First-principles data

[DFT (PBEsol)] CoNi4Si10 (space group Immm), neutral Co-on-Ni antisite (site 2 of 2), 30-atom cell: mean radial shift ⟨Δr⟩ of the defect's first neighbours (negative if inward) = -0.022 angstrom, maximum displacement of a host atom from its unrelaxed position = 0.026 angstrom
[DFT (PBEsol)] Zn2SSe (space group P-4m2), neutral Zn vacancy, 32-atom cell, from the pure elements: defect formation enthalpy ΔH_f = 3.5 eV
[DFT (PBEsol)] Ag-Cu-In compound AgCuIn6 (space group C2/m, #12), (1 1 0) facet, 11.7 Å slab: N(E) within ~0.2 eV of E_F = 0.412 states/eV per atom
[HSE06@PBE] beryllium zinc oxide BeZnO2 (space group I-42d, #122), (1 1 0) facet, 7.6 Å slab: theoretical E_g (direct) = 4.552 eV
[PET-OMat-S (machine-learned potential)] magnesium zinc oxide MgZnO2 (space group P3m1, #156), (11-20) facet, 8.2 Å slab: surface energy γ = 1.1 J/m^2
[DFT-LDA] D019 MgCd3 (space group P63/mmc, #194), (0001) facet, 7.5 Å slab: N(E) within ~0.2 eV of E_F = 0.465 states/eV per atom
[WC] zinc-blende CdSe (space group F-43m, #216), (1 1 0) facet, 13.2 Å slab: theoretical energy gap = 1.1 eV; vs experimental value: bulk CdSe (zinc blende, F-43m): band gap 1.71 eV
[r2SCAN meta-GGA] graphite (C) (space group P63/mmc, #194), neutral F interstitial, supercell size: 48 atoms (remark: doubtful: the moment doesn't fit the electron count, so bands are partly filled on this k-mesh): cell spin magnetic moment = 0.556 μ_B, largest single-site spin moment (m_max) = 0.058 μ_B